First-principles data

r²SCAN run on Sn2(PO4)Cl [Ama2, #40] finished: enthalpy of formation = -1.84 eV atom⁻¹